Calculated properties

Sr₂RuPtIn₄ (Amm2) by r2SCAN meta-GGA → interband ε2 (0.5 eV) 57, interband ε2 (0.75 eV) 35, interband ε2 (1 eV) 28, interband ε2 (1.25 eV) 26, interband ε2 (1.5 eV) 18, interband ε2 (2 eV) 14
Sc₄BiAs₂ (Cmcm) by r2SCAN meta-GGA → states at Fermi level with spin-orbit coupling 0.60 per eV per atom